Within optB86b-vdW, rhombohedral SnSb2Te4 [R-3m] is found to have an exfoliation energy normalised by in-plane area of 25.0 meV/Å^2, a single-layer E_vac − E_VBM (E_vac − EF for a metal) of 5.03 eV, a net magnetic moment per unit area of a freestanding monolayer of 0 μB per nm², a computed difference between the minimum direct gap and the fundamental band gap of the freestanding monolayer of 0.11 eV and a computed band gap increase from bulk to freestanding monolayer of 0.56 eV.
Within r²SCAN+rVV10, monoclinic strontium bismuth oxide (SrBi2O4) [C2/m] (orbitals: Bi O Sr) is found to have an exfoliation energy normalised by in-plane area of 22.3 meV/Å^2, a proportion of bismuth s states at the top of the valence band of a free-standing single layer of 5 %, a Bi p contribution to the monolayer valence band maximum of 5 %, a proportion of oxygen s states at the top of the valence band of a free-standing single layer of 0.00 %, an O p contribution to the monolayer valence band maximum of 86 % and a proportion of strontium s states at the top of the valence band of a free-standing single layer of 0.00 %.
HfNb9C2P7SBr [R3m] was studied in r²SCAN+D4, where its exfoliation energy normalised by in-plane area equals 29.9 meV/Å^2 and its E_exf (no vdW term) equals 15.6 meV/Å^2.
orthorhombic GdSBr [Pmmn] was studied in r²SCAN+rVV10, where its exfoliation energy normalised by in-plane area equals 13.3 meV/Å^2 and its E_exf (no vdW term) equals 2 meV/Å^2.
Within r²SCAN+rVV10, monoclinic CuCrP2S6 [P2_1/c] is found to have an exfoliation energy normalised by in-plane area of 18.4 meV/Å^2 and an E_exf (no vdW term) of 4 meV/Å^2.
Within r²SCAN+rVV10, Ta5S8 [C2/m] is found to have an exfoliation energy normalised by in-plane area of 27.0 meV/Å^2.
Within r²SCAN+D4, trigonal H6Si4O5 [P321] is found to have an exfoliation energy normalised by in-plane area of 7.2 meV/Å^2.
monoclinic palladium vanadium fluoride (PdV2F12) [P2_1] was studied in r²SCAN+U+rVV10, where its exfoliation energy normalised by in-plane area equals 13.6 meV/Å^2.
Within r²SCAN+rVV10, hexagonal barium copper phosphide (Ba2CuP) [P6_3/mmc] is found to have an exfoliation energy normalised by in-plane area of 22.7 meV/Å^2 and an E_exf (no vdW term) of 17.1 meV/Å^2.
monoclinic Bi2Po3 [C2/m] was studied in r²SCAN+D4, where its exfoliation energy normalised by in-plane area equals 24.0 meV/Å^2.
rhombohedral CoTeO3 [R-3] was studied in r²SCAN+U+rVV10, where its exfoliation energy normalised by in-plane area equals 17.7 meV/Å^2.
Within r²SCAN+rVV10, orthorhombic hafnium telluride (HfTe5) [Cmcm] is found to have an exfoliation energy normalised by in-plane area of 16.7 meV/Å^2 and an E_exf (no vdW term) of 3.6 meV/Å^2.